{"compound": "Sc4SnGeC2", "space_group": "P-6m2", "method": "r2SCAN", "electronic DOS at the Fermi energy [per eV per atom]": 0.22}
{"compound": "Ba2LaGeS5", "space_group": "Cmc2_1", "method": "r2SCAN+rVV10", "electronic DOS at the Fermi energy [per eV per atom]": 0.039}